First-principles data

Crystal  System  Method  Remark  Transition-state energy relative to the gas-phase molecule and pristine glass [eV]
amorphous phase of Al<sub>2</sub>O<sub>3</sub>  reaction Al-O + NH3 → Al-NH2 + H-O of one molecule with one Al-O bond, at one 1.83 Å bond picked for a low transition state, with the attacked Al bonded to 5 O, and the leaving O to 3 Al at angles of 118° and 148° to the bond  r²SCAN+rVV10  barely checked against measurements; a learned potential made the glass; other bonds change too; probably about 0.2 eV too low, to judge by coupled cluster on molecules; the search is unsure in glasses with a metal; includes a lasting rearrangement of the glass  0.34